Computed values

AlCu2InSSe3 [P1], neutral missing S atom (VS), 40-atom cell, from the pure elements
functional: r2SCAN meta-GGA
formation energy: 3.19 eV